tetragonal AgCu2NbSe4 (P-42m) | r2SCAN+rVV10 | electron mass m* in the basal (ab) plane 1.0 m_e | conduction-band effective mass along c 1.5 m_e
LiErS2 (R-3m) | r²SCAN | electron mass m* in the basal (ab) plane 0.43 m_e | conduction-band effective mass along c 0.56 m_e
rhombohedral Li8PdO6 (R-3) | r²SCAN | electron mass m* in the basal (ab) plane 4.2 m_e | conduction-band effective mass along c 3.6 m_e
monoclinic ScIn3S6 (P21/m) | r²SCAN | effective electron mass m*e (∥ [10−1]) 0.70 m_e | electron effective mass along b 1.5 m_e | conduction-band effective mass at 2° from [101] 3.0 m_e
monoclinic Rb2BaPb2S4 (C2/m) | r2SCAN+rVV10 | electron effective mass along b 0.20 m_e | electron effective mass in a direction tilted 2 degrees from the perpendicular to the ab plane 0.64 m_e | me* at 2° from a 2.8 m_e
monoclinic C13H8Cu2N3O4 (Cc) | r2SCAN+rVV10 | electron mass parallel to the a-axis 24 m_e
triclinic C14H14F3NO3 (P-1) | r2SCAN+rVV10 | me* at 11° from a 3.7 m_e | conduction-band effective mass at 6° from [011] 11 m_e
trigonal TlInUCl6 (P-31c) | r2SCAN+U | electron mass m* in the basal (ab) plane 46 m_e | conduction-band effective mass along c 27 m_e